Simulation summary

Task: estimate the ωB97M-V//ωB97X-D3(BJ) result for gaseous Co(vtms)(CO)2(NO) (name: dicarbonyl(nitrosyl)(vinyltrimethylsilane)cobalt) (remark: spin-contaminated).
Answer: proportion of Co 3d character in the extra electron's orbital in the optimised anion structure 39 %, proportion of N 2p character in the extra electron's orbital in the optimised anion structure 25 %, proportion of C 2p character in the extra electron's orbital in the optimised anion structure 16 %, proportion of O 2p character in the extra electron's orbital in the optimised anion structure 13 % and excess-electron orbital RMS radius (optimised anion) 1.8 angstrom

Task: estimate the HSE06 on r²SCAN geometries result for an O atom (bonded to 2 In and 1 Ga; 3.80 Å from the defect) at an O vacancy with one H 3.9 Å away (charge -1; as H on metal; the missing O was bonded to 1 In, 2 Ga and 1 Zn; the metals nearest to the vacant site are Ga at 1.8 Å, In at 2.0 Å, In at 2.2 Å, Zn at 2.5 Å and In at 3.2 Å) in In-Ga-Zn oxide (amorphous, 1:2:1 metal atomic ratio) (remark: such values missed their lab check; a learned potential made the glass; the structure isn't a minimum in HSE06; metals trap two of the electrons, and in HSE06 such forms are almost never as stable as charge +1).
Answer: oxygen-17 quadrupolar coupling C_Q 4.41 MHz

Q: What does PBE0-D3(BJ) on r²SCAN+rVV10 geometries give for one triplet O2 molecule in BSG oxide with a 4:15 B-to-Si atomic ratio (simulation cell Si30B8O72) (energetically preferred site in one glass model, centered 3.22 Å from the nearest atom of the unperturbed network, closest approach O–B at 3.16 Å) (remark: not checked against measurements; the glass is a bond-switching model; the search can miss sites where the gas takes an electron or reacts)?
A: The ΔE_sol (free gas → dissolved state, negative if exothermic) is -0.22 eV.

Task: estimate the HSE06+D3(BJ) result for a W vacancy near the interface of amorphous Al2O3 on monolayer WSe2 (3.2 Å deep in single-layer WSe2 (interface 2), Se-coordinated site, CN = 6) (remark: one site in one model; the carrier is trapped on other atoms nearby; a broken-symmetry spin state).
Answer: net spin moment of the cell at charge -3 1 μ_B, shortest Se-Se distance across the vacancy in charge state -3 3.19 angstrom and largest local magnetic moment by Hirshfeld analysis, on W, charge state -3 0.38 μ_B

Q: What does optB88-vdW//rev-vdW-DF2 give for MoF4 on Si-precovered (17.7 nm⁻²), Si-terminated Mo3Si(110) (cell cross-section 1.35 nm^2) (remark: the same calculation in rev-vdW-DF2 missed its lab check on clean surfaces; the surface itself rearranges; a bond is so stretched that an adsorbate may be little more than its pieces; the search may have missed a lower arrangement of the layer; the clean surface was searched harder than the layer)?
A: The coverage-induced change in adsorption energy from the clean surface (positive if weaker) is 1.28 eV.

Task: estimate the r²SCAN result for an O atom (of a hydroxyl; neighbours Ga at 1.91 Å (which has 4 O), In at 2.25 Å (5 O), Zn at 2.45 Å (5 O); H at 0.982 Å; 0.98 Å from the defect) at interstitial H (charge +1; as a hydroxyl; nearest metals Ga at 2.5 Å, In at 2.7 Å, In at 2.9 Å, Zn at 3.1 Å and Ga at 3.1 Å) in amorphous In-Ga-Zn oxide (In:Ga:Zn = 2:3:1) (remark: not checked against measurements; a learned potential made the glass; without the cell's charged background, about 0.2 eV higher per unit of positive charge; with the core hole its sign may differ).
Answer: initial-state contribution to the O 1s binding energy shift from the average over O atoms in the defect-free film 0.36 eV and ΔE_B(O 1s, initial state) with respect to the same site in the defect-free cell 0.97 eV

Task: estimate the RPBE//rev-vdW-DF2 result for SiBrCH3* → CH3* + SiBr* on the Si/Ti-terminated C54-TiSi2(131) surface, indexed with a < b < c (remark: the saddle has no imaginary mode on a rigid slab; the barrier may be too low, as DFT didn't follow the whole path).
Answer: E_TS − E_IS, with the adsorbed reactant as initial state 1.20 eV

Task: estimate the HSE06 + transition-state theory with r²SCAN prefactors result for hydrogen interstitial (H_i) in amorphous Ga2O3 (structure 3, 180 atoms per cell) (remark: a learned potential made the glass; the activation energy is too high, to judge by measurements).
Answer: activation energy for defect diffusion (charge +1, 100–400 °C) 0.89 eV and log10 of the diffusion prefactor in cm²/s (charge +1, 100 to 400 °C) -2.3

Task: estimate the r²SCAN-D4//ωB97X-D3(BJ) result for the gas-phase ion-pair formation e⁻ + TiH(vinyl)3 → Ti(vinyl)3⁺ + H⁻ + e⁻ (remark: not checked against measurements).
Answer: thermodynamic threshold (T = 0 K) 7.88 eV

Task: estimate the rev-vdW-DF2 result for a single Pd_Si defect 4.1 Å beneath the Si-terminated NbSi2(10-12) surface (remark: this method missed its lab check on pure metals).
Answer: substitution energy of Pd for Si relative to bulk Pd and bulk Si 1.39 eV

Task: estimate the PBE0-D3(BJ)//ωB97X-D3(BJ) result for the gas-phase dissociative ionization e⁻ + VCl3(OSiMe3) → VCl2(OSiMe3) + Cl⁺ + 2 e⁻ (remark: not checked against measurements).
Answer: thermodynamic threshold (T = 0 K) 16.12 eV

Q: What does r²SCAN give for MgF2 (P42/mnm) (rutile-type structure, uniaxial tension along [110], other stresses relaxed) (remark: past the first instability in r2SCAN)?
A: The ΔV/V_0 at 10% tensile strain is 7.7 %, the ΔV/V_0 at 12.5% tensile strain is 9.9 %, the ΔV/V_0 at 15% tensile strain is 12.2 % and the ΔV/V_0 at 17.5% tensile strain is 14.6 %.

Task: estimate the r²SCAN result for extra O atom at an interstitial site near the amorphous HfO2/amorphous Al2O3 interface (1.9 Å into the amorphous Al2O3 from interface 1, bonded to 1 Al + 2 Hf at charge +2, bonded to 2 Al + 1 Hf at charge -2, Fermi level at the VBM of amorphous HfO2, against O2 molecules) (remark: one site in one model; the defect moves or rebonds away from this site; not converged with the cell's size; its depth differs with its charge; not checked against measurements).
Answer: formation energy (q = +2) 0.21 eV and formation energy (q = -2) 3.53 eV

Task: estimate the r²SCAN on HSE06 geometries result for a platinum substitutional (PtC) in cubic diamond (C) (defect charge +1, electron spin 1/2, point symmetry close to C_3v).
Answer: total spin population on the C atoms 0.78 electrons and total spin population on the Pt atoms 0.23 electrons

Q: What does rev-vdW-DF2 give for an ordered monolayer of the aminosilane C12H29NSi (O-H* + R-SiMe2(NMe2) → O-SiMe2R* + HNMe2, R = octyl) on hydroxylated (1-102) surface of α-Al2O3, with 4.1 terminal and 4.1 bridging OH per square nanometre (areal density 2.74 nm⁻², 2-molecule supercell)?
A: The count of tail torsion angles in the gauche state is 0 per cell, the number of adsorbate–surface bonds averaged over the molecules is 1 per molecule and the average adsorbate–substrate bond length d(Si–O) is 1.65 angstrom.

Q: What does transition-state theory with Eckart tunneling on PW6B95-D3(BJ)//ωB97X-D3(BJ) give for the gas-phase oxidative addition Ir(acac)(cod) + CH4 → IrH(acac)(CH3)(cod) (acac: acetylacetonate, cod: 1,5-cyclooctadiene) (remark: the same calculation in ωB97M-V missed its lab check on rates; may be far slower at low pressure)?
A: The log₁₀ of the rate coefficient in cm³ molecule⁻¹ s⁻¹ at 100 °C in the high-pressure limit is -33.0, the log₁₀ of the rate coefficient in cm³ molecule⁻¹ s⁻¹ at 200 °C in the high-pressure limit is -28.8, the log₁₀ of the rate coefficient in cm³ molecule⁻¹ s⁻¹ at 300 °C in the high-pressure limit is -25.9 and the log₁₀ of the rate coefficient in cm³ molecule⁻¹ s⁻¹ at 400 °C in the high-pressure limit is -23.9.

Q: What does r²SCAN+rVV10 give for a C atom (in CO; bonded to O, and to 2 W of the surface) of the adsorbed product of the step Co(C5H5)(CO)* → Co(C5H5)* + CO* (earlier: CoCp(CO)2 dissociates at its bond to CO) on uncovered (110) face of tungsten (surface coverage 0.88 nm⁻²) (remark: the product may have lower forms)?
A: The d_C-O is 1.21 angstrom, the shortest adsorbate–surface C–W distance is 1.98 angstrom, the C-W bond length to surface (max) is 2.26 angstrom and the vertical distance above the highest heavy atom of the adsorbate-free surface is 1.6 angstrom.

Task: estimate the r²SCAN result for an In atom (bonded to 5 O; 2.59 Å from the defect) at interstitial H (charge -1; as a hydroxyl; nearest metals In at 2.6 Å, In at 2.6 Å, Zn at 2.8 Å, In at 2.9 Å and Zn at 3.1 Å) in In-Ga-Zn oxide (amorphous, 2:1:2 metal atomic ratio) (remark: such values missed their lab check, which had only other elements; a learned potential made the glass; it may ionize in a larger cell; metals trap two of the electrons, and in HSE06 such forms are almost never as stable as charge +1).
Answer: ¹¹⁵In quadrupolar coupling constant C_Q -240 MHz and EFG tensor asymmetry 0.30

Task: estimate the transition-state theory on ωB97M-V//r²SCAN+rVV10 result for the reaction O-Co(C5H5)* + MeOH → O-Co(OMe)* + CpH (co-reactant's ligand exchange; following O-H* + CoCp2 → O-Co(C5H5)* + CpH; the grafted Co is bonded to one O and one OH of the surface) on SiO2(101) surface (α-cristobalite) bearing 4.9 OH/nm² as single silanols (periodic surface cell, 1.63 nm²) (remark: r2SCAN+rVV10 missed its lab check on barriers; a spin crossing wasn't calculated; the products lie above the transition state; the reference surface isn't in its lowest form; the reference surface relaxed to a lower form).
Answer: log10 of the gas-surface reaction rate in s⁻¹ per free site at a reactant gas pressure of 1 Torr and 100 °C -1.9, log10 of the gas-surface reaction rate in s⁻¹ per free site at a reactant gas pressure of 1 Torr and 200 °C -1.4, log10 of the gas-surface reaction rate in s⁻¹ per free site at a reactant gas pressure of 1 Torr and 300 °C -1.0 and log10 of the gas-surface reaction rate in s⁻¹ per free site at a reactant gas pressure of 1 Torr and 400 °C -0.7

Q: What does HSE06+D3(BJ) give for a near-interfacial O_i defect in the a-HfO2/single-layer WS2 heterostructure (3.7 Å into the amorphous HfO2 from interface 2, bonded to 2 Hf at charge 0, bonded to 4 Hf at charge -2, Fermi level at the VBM of monolayer WS2, against O2 molecules) (remark: one site in one model; its depth differs with its charge; not checked against measurements)?
A: The formation energy (q = -1) is 2.12 eV.

Q: What does transition-state theory on RPBE give for a single Cu adatom on Ta(110) covered by one pseudomorphic Ru layer (remark: not checked against measurements; the clean slab's structure differs between functionals; the added element's arrangement is assumed; the prefactor is assumed, and may be tenfold off)?
A: The exchange rate per path with a surface atom at 25 °C is 9300 s⁻¹, the exchange rate per path with a surface atom at 100 °C is 690000 s⁻¹, the exchange rate per path with a surface atom at 250 °C is 1e+08 s⁻¹ and the exchange rate per path with a surface atom at 400 °C is 1.7e+09 s⁻¹.

Task: estimate the r²SCAN-D4/SMD//B3LYP-D4 result for HF2⁻-induced cleavage of the Si-C bond of SiF3-C6H5 in water (cluster model of an as-deposited or plasma-treated low-k film) (3 additional explicit water molecules, 1 M etchant, associative mechanism) (remark: this method missed its lab check).
Answer: ΔG(separated reactants → reactant complex) at 25 °C 21.9 kJ mol⁻¹, free energy of intermediate 1 (adduct) at 25 °C with respect to the separated reactants -14.6 kJ mol⁻¹, Gibbs energy change from the separated reactants to transition state 2 (formation of the Si–F bond accompanied by hydrogen transfer) at 25 °C 10.3 kJ mol⁻¹, Gibbs free energy of the second intermediate (adduct) relative to the separated reactants at 25 °C -3.0 kJ mol⁻¹, relative free energy of the third TS with respect to the separated reactants, Si-C scission and H transfer at 25 °C 54.0 kJ mol⁻¹ and Gibbs free energy change from the separated reactants to the product complex at 25 °C -115.7 kJ mol⁻¹

Q: What does HSE06 give for a titanium-site vacancy (VTi) in tetragonal TiSrO3 (I4/mcm) (M_tot = 1 μ_B at q = -1, M_tot = 0 μ_B at q = -2, metastable state at q = -1) (remark: one charge is never the lowest (negative U); depends on the cell's size; may include a distortion of the host itself; from an extrapolated curve; such barriers missed their lab check, and real ones can be far lower)?
A: The Marcus activation energy for electron capture by the defect in charge state -1 is 0.27 eV, the ΔE_b for hole capture, q = -2 (classical, from potential energy curves along the configuration coordinate) is 0.16 eV and the hole capture barrier from Marcus theory (initial charge state -2) is 0.19 eV.

Q: What does r²SCAN ΔSCF on r²SCAN+rVV10 geometries give for an O atom (in H3OSi; bonded to H and Si, and to Hf of the surface) of the adsorbed product of the step O-SiH2(NHtBu)* + H2O → O-SiH2(OH)* + tBuNH2 (earlier: SiH2(NHtBu)2 binds at O-H and loses NHtBu as tBuNH2) on hydroxylated monoclinic HfO2(-111) surface (2.3 terminal OH/nm², 2.3 bridging OH/nm²) (surface coverage 0.76 nm⁻²) (remark: not checked against measurements; the product may have lower forms)?
A: The XPS chemical shift of O 1s vs. O bonded to 2 H in H2O(g) is -1.97 eV, the O 1s BE shift, initial-state part (reference: O bonded to 2 H in gas-phase H2O) is 0.85 eV and the O 1s core-level shift minus its initial-state part, relative to O bonded to 2 H in gas-phase H2O is -2.82 eV.

Q: What does LAK on r²SCAN geometries give for an O atom (bonded to 2 In and 1 Ga at 1.79 to 2.17 Å) in amorphous In-Ga oxide (In:Ga = 2:1) (defect-free, quenched sample 5) (remark: such values missed their lab check; a learned potential made the glass)?
A: The oxygen-17 quadrupolar coupling C_Q is 4.59 MHz.

Task: estimate the r²SCAN+rVV10 result for one Cl atom on free-standing monolayer h-BN with a four-atom hole (one N and its three neighbours) whose 6 rim atoms are replaced by O (at the transition state for passing through).
Answer: deformation energy E_def of the sheet 0.30 eV and net magnetic moment 1 μ_B

Q: What does optB88-vdW//rev-vdW-DF2 give for an adlayer of TiCp on Si/Ti-terminated Ti5Si3(0001) (cell cross-section 1.44 nm^2) (remark: not checked against measurements; at best metastable in rev-vdW-DF2)?
A: The adsorbate formation energy averaged over the layer, 4.9 nm⁻², with chemical potentials set by Ti(s), CH4(g) and H2(g) is 4.28 eV.

Q: What does rev-vdW-DF2 with HSE06 band edges give for Ni on Al's site in InAl3P4 (P-43m) (an ordered alloy, with the pure elements as reservoirs) (remark: not checked against measurements)?
A: The defect formation energy at mid-gap is 2.34 eV and the thermodynamically stable charge state at E_F = E_VBM + E_g/2 is -1 e.

Q: What does transition-state theory on r²SCAN+rVV10 give for one CO2 molecule in a-C:H with 36 at.% H (modeled as C96H54) (at one cell's bottleneck, in a ring of 23 C atoms, centred 1.52 Å from the nearest atom of the undisturbed glass, closest contact O to H 1.83 Å) (remark: not checked against measurements; the glass is a bond-switching model; for the intact gas, which may also react with the glass; uncertain by an order of magnitude or more; a real film may be far more permeable)?
A: The log₁₀[P/(mol m⁻¹ s⁻¹ Pa⁻¹)] (that cell, dilute gas, 200 °C) is -37.2 and the log₁₀[P/(mol m⁻¹ s⁻¹ Pa⁻¹)] (that cell, dilute gas, 400 °C) is -30.7.

Task: estimate the rev-vdW-DF2 result for the elementary step SiHCl* → SiCl* + H* on CoSi(100) (Co/Si termination, Si precoverage 13.7 nm⁻²) (cell cross-section 1.17 nm^2) (remark: the surface itself rearranges).
Answer: Si-H separation at the saddle point for the dissociating bond 1.91 angstrom, TS imaginary mode frequency with a frozen slab (absolute value) 490 1/cm, net Bader charge on the adsorbate in the activated complex -0.50 e and ΔE_ZPE‡ for the forward reaction -0.08 eV

Task: estimate the optB88-vdW//rev-vdW-DF2 result for the reaction AlCpI2* → AlI2* + (Cp)* on Al-terminated Ni2Al3(10-11) (remark: this method puts whole depositions too far uphill; an adsorbate's ring lies on the surface, and has nearly left its metal).
Answer: reaction energy for separately adsorbed reactants and products -0.31 eV

Q: What does r²SCAN give for an extra Ge atom in amorphous Zr41Si11N48 (relaxed from the largest voids, mean over sites) (remark: a learned potential made the glass)?
A: The Q_B(Ge), relaxed site is -1.07 e, the Bader volume of Ge at its equilibrium site is 25.7 Å³, the magnetic moment of Ge at rest (not at a saddle point) is 0 μ_B and the d_NN of Ge at its relaxed site is 2.37 angstrom.